Formula; System; Functional; Remark; Impurity segregation energy from the most stable site in the copper bulk (negative if the impurity is bound) [eV]
interstitial C at the asymmetric 52.2° grain boundary (3 -4 0)/(2 -11 10) (Σ75) in fcc Cu; site ranked 50 of 70 from the most stable by a learned potential, 1.04 solute atoms per nm²; PBEsol; not checked against measurements; -0.29